DFT results

- AlIn<sub>3</sub>PAs<sub>3</sub> in Pmm2, #25, at p = 2 GPa: PBEsol softest optical mode frequency at q = 0 (negative if unstable) 41.52 cm⁻¹
- Al<sub>4</sub>PAsSb<sub>2</sub> in Pmm2, #25: PBEsol (remark: without LO-TO splitting) ω<sub>max</sub>(Γ) 390 cm⁻¹
- Rb3AuI2 in I4/mmm: AM05 theoretical lowest direct band-gap energy E<sub>dir</sub> 3.131 eV
- CsZnBiF6 in P312: evGW0@PBEsol theoretical lowest direct band-gap energy E<sub>dir</sub> 8.076 eV